First-principles data

crystal  system  method  remark  result
amorphous HfO₂ with 6.7×10¹⁴ OH/cm²  reaction O-H* + ZrCp(NMe2)3 → O-Zr(C5H5)(NMe2)2* + HNMe2 (ZrCp(NMe2)3 = (cyclopentadienyl)tris(dimethylamido)zirconium), 1.19 nm² surface unit cell  HSE06-D3(BJ)//r2SCAN+rVV10  not checked against measurements; one patch of a glass that a learned potential made  reaction energy (from the separated reactants to the adsorbed products) -1.62 eV; reaction energy (from the separated reactants to the separated products) -1.24 eV; reaction energy (from the separated reactants to the separated products, with the surface annealed) -1.37 eV; desorption energy of the gaseous product 0.38 eV
amorphous SiO₂ with 4.1×10¹⁴ OH/cm²  reaction [C2H5O]* + MoOCl4 → Cl* + [C2H5O]MoOCl3 at a full inhibitor layer of ethanol (bound by EtOH + OH* → C2H5O* + H2O; 3.4 per nm²), less one molecule per cell,, lateral cell area 1.45 nm², under 10 Pa of gas  transition-state theory on optB88-vdW//r2SCAN+rVV10  not checked against measurements; one patch of a glass that a learned potential made; the slab has a lower form; with estimated vibrations  log10 of the rate constant of the reaction from the adsorbed state in s⁻¹ (400 °C) 2.5
one Sb atom on substrate-free monolayer 1H-WS₂ with a W-centred vacancy including three of its first-shell S atoms (cut from the top face)  -  rev-vdW-DF2 on r2SCAN+rVV10 geometries  the same calculation in r2SCAN+rVV10 missed its lab check  binding energy (at its deepest site, against the free atom, positive if bound) 2.70 eV; energy relative to the free atom (at the transition state for passing through) -1.30 eV; energy relative to an adatom on the pristine sheet (at its deepest site) -2.41 eV; energy relative to an adatom on the pristine sheet (at the transition state for passing through) -1.01 eV
fcc Al(100) slab with one C adsorbate atom per surface supercell  surface area per cell: 128 Å²  PBEsol + Boltzmann transport  the same calculation in r2SCAN missed its lab check  diffuseness 1 - p of electron scattering (share of drift momentum lost, 0 if specular) 0.366; added resistivity times thickness per surface of a thick film 3.88 μΩ cm nm; diffuse-scattering cross-section per defect 37.9 Å²; rise in resistivity times thickness over the clean surface's, scaled to one defect per nm² 4.01 μΩ cm nm